DFT results

Crystal  Functional  Remark  ΔEr (each adsorbed species calculated separately) [eV]
*N2H4 + *F → *NH2NH + *HF on Ru(0001)  RPBE//rev-vdW-DF2  not checked against measurements  -0.04